Calculated properties

When the TaNb₂N₃(11-20) surface in P-6m2 (5.9 Å film) is calculated with GGA-PBEsol, the average nearest-neighbour interatomic distance is 2.098 angstrom, the extent of the slab's atomic coordinates along the surface normal is 4.204 angstrom and the shortest interatomic contact is 2.031 angstrom.
When the Ti₂NbN₃(100) surface in C2/m (12.9 Å film) is calculated with GGA-PBE, the average nearest-neighbour interatomic distance is 2.072 angstrom, the extent of the slab's atomic coordinates along the surface normal is 10.91 angstrom and the shortest interatomic contact is 1.970 angstrom.